DFT results

Task: estimate the DFT-PBEsol result for tetragonal cadmium orthogermanate (space group I-42m, No. 121).
Answer: K$_0$ 69 GPa

Q: What does DFT-HSE06 give for monoclinic SnGe$_5$S$_2$Te$_4$ (space group Cm, No. 8) (under uniaxial strain of +1% in the [100] direction)?
A: The volume is 26.6 Å3/atom.

Task: estimate the DFT (LDA) result for orthorhombic La$_2$Si$_3$ (space group Imm2, No. 44).
Answer: calculated E$_g$ 0.00 eV

Task: estimate the DFT-r2SCAN result for tetragonal ordered Ga$_{0.2}$Al$_{0.8}$Sb (space group I-4, No. 82).
Answer: crystallographic density D$_x$ 4.450 g/cm^3, mean nearest-neighbour distance 2.667 angstrom, lattice parameter along the a axis 9.754 angstrom, cell parameter along the c axis 6.169 angstrom and ⟨d⟩ from the Sb site to its 4 NNs 2.671 angstrom